- Si(001)-2×1 with Cl termination, reaction BH3(g) + Cl* → BH2* + HCl(g) (exchange with a surface group; the two bonds swap partners) at a surface Ge atom next to Si, 2.36 nm² cell: HSE06-D3(BJ)//r2SCAN+rVV10 (remark: its k-points omit Γ, so the gap may be too wide) lowest unoccupied level of the slab (after the step, with any gaseous product gone, relative to vacuum) -4.34 eV
- Si(100)-(2×1), with one NH2 and one H on each dimer, and every NH2 on the same side of the row, reaction N-H* + SiH(NMe2)3 → N-SiH(NMe2)2* + HNMe2 (first ligand exchange), 1.18 nm² cell: HSE06-D3(BJ)//r2SCAN+rVV10 (remark: its k-points omit Γ, so the gap may be too wide) lowest unoccupied level of the slab (after the step, with any gaseous product gone, relative to vacuum) -2.69 eV
- H-covered Ge(110) with one adatom bound to each topmost Ge, etch step (*Ge)(*GeH)2GeF + HF(g) + NH3(g) → (*Ge)(*GeH)GeF2 + *GeH2 + NH3(g) (HF breaking the Ge-Ge chain bond, with NH3 as the proton's relay), 1.36 nm² cell: HSE06-D3(BJ)//r2SCAN+rVV10 (remark: its k-points omit Γ, so the gap may be too wide) lowest unoccupied level of the slab (after the step, with any gaseous product gone, relative to vacuum) -3.04 eV
- β-Si3N4(0001) with 6.0 F and 6.0 NH per nm², etch step (*N)2(*NH)SiF + HF(g) + HF(g) → (*N)2SiF2···*NH2 + HF(g) (HF adding across the Si-N back bond (to *NH), with a second HF as the proton's relay), 1.50 nm² cell: r2SCAN+rVV10 (remark: one edge is a state of the slab's back) lowest unoccupied level of the slab (after the step, with any gaseous product gone, relative to vacuum) -1.86 eV
- OH-terminated SiO$_{2}$(101) (α-cristobalite, single silanols, 4.9 OH nm⁻²), etch step (*O)Si(OH)3 + H2O(g) → *OH + Si(OH)4(g) (H2O breaking the last Si-O back bond, with a neighbouring group of the surface as the proton's relay; once the site has reacted with 2 H2O), 1.63 nm² cell: HSE06-D3(BJ)//r2SCAN+rVV10 lowest unoccupied level of the slab (after the step, with any gaseous product gone, relative to vacuum) -1.26 eV